First-principles data

When a neutral Se monovacancy (V$_{\mathrm{Se}}$) (site 1 of 10) in Ta$_{4}$MoSe$_{10}$ [Cm] (45-site supercell) is calculated with r2SCAN+D3(BJ), the N(E) within ~0.4 eV of E$_{F}$ is 0.461 states/eV per atom.
We ran MVS on Cd substituting for Cu (site 1 of 2) in Cu3AsSe4 [I-42m] (6.67% Cd) (remark: doubtful: the average over energy may be far from the value at the Fermi level itself, and can even change the other way) and found that its N(E) within ~0.4 eV of E$_{F}$ is 0.274 states/eV per atom.